- Ca$_2$CdN$_2$ (I4/mmm): DFT-r2SCAN formation energy of the most stable exchange antisite pair 2.73 eV
- O$_{12}$WY$_6$ (R-3): DFT-r2SCAN formation energy of the most stable exchange antisite pair 2.01 eV